First-principles data

r2SCAN predicts that Sr2AgAl4Ge3 [P-4m2, No. 115] has a reflectance (450 nm) of 55 %, a reflectance (550 nm) of 53 %, a reflectance (633 nm) of 53 % and a reflectance (650 nm) of 55 %.

r2SCAN gives BaMg6Sn2 [P4/mmm, No. 123] a reflectance (450 nm) of 65 %, a reflectance (550 nm) of 68 %, a reflectance (633 nm) of 69 % and a reflectance (650 nm) of 69 %.